Computed values

Calculations on Zr₃Hf₃Ge₂Si (space group P6̄2m, no. 189) with HSE06 hybrid DFT yield a calculated band gap of 0.0 eV.
Calculations on Mg₂BeHgZn₂Te₆ (space group C2, no. 5) (+2.25% [100]/[010] shear strain) with DD-r2SCANH yield a calculated band gap of 2.3 eV.
With HSE06 hybrid DFT, we obtain for HfZrTaNb₅S₁₂ (space group P1, no. 1) a calculated band gap of 1.1 eV.
Calculations on Ag2B (space group Immm) with HSE06 hybrid DFT yield a calculated band gap of 0.0 eV.
Calculations on ordered Zr₀.₅Ti₀.₅Te₂ (space group C2/m, no. 12) with mBEEF yield a calculated band gap of 0.0 eV.
Calculations on MgCd3S2Te2 (space group Pm) (on the lattice of MgZn3S2Te2) with HISS+SOC yield a calculated band gap of 2.2 eV.
With HISS, we obtain for Ta₂CrMn (space group P4/mmm, no. 123) a calculated band gap of 0.0 eV.
Calculations on Ga₂Al₃P₂As₃ (space group R3m, no. 160) (lattice fixed to that of In₂Al₃P₂As₃) with HLE17 yield a calculated band gap of 1.0 eV.